## ScAlSb2 in R3m, neutral Al-on-Sb antisite (next to 3 Al and 1 Sc), 28-atom cell, from the pure elements
r²SCAN results
remark: doubtful: it includes the strain energy of another functional's geometry
formation energy: 2.8 eV

## zinc-blende BP in F-43m, neutral lithium interstitial defect, supercell of 54 atoms, under phosphorus-rich conditions
PBE+D3(BJ) results
remark: doubtful: it includes the strain energy of another functional's geometry
formation energy: 1.4 eV